First-principles data

* ordered Ge0.5Si0.5O2(001) slab [P21/c], 9.4 Å thick film: rev-vdW-DF2 calculated bandgap 2.67 eV
* Ca4As2ClI [C2/m]: r²SCAN calculated bandgap 1.80 eV
* Ta2MoCo(110) slab [P4/mmm], 8.9 Å thick film: MACE-MPA-0 (machine-learned potential) specific surface energy 2.37 J/m²
* MgTl2SiSe4 [I-42m]: PET-OMat-S (machine-learned potential) mean atomic volume 27.8 Å³/atom
* NbNi3Se4 [P-43m], Cu substituting for Ni, 1 in 12: GGA-PBEsol (remark: doubtful: the moment doesn't fit the electron count, so bands are partly filled on this k-mesh) DOS within ~0.4 eV of EF 0.837 states/eV per atom, DOS spin polarization near EF -3.10 %, net spin magnetization integrated over the cell 2.244 μB, maximum site-projected spin moment 0.157 μB
* SrMg4In8 [C2/m]: GGA-PBEsol DOS within ~0.4 eV of EF 0.425 states/eV per atom
* Hf2Rh [Fd-3m], Zr-on-Hf substitution (Zr_Hf) (6-fold site), on 1 of 16 sublattice sites: HSE substitution energy E_sub 0.04 eV
* CrMnIrSi(110) slab [F-43m], 6.2 Å thick film: SevenNet-0 (machine-learned potential) specific surface energy 1.49 J/m²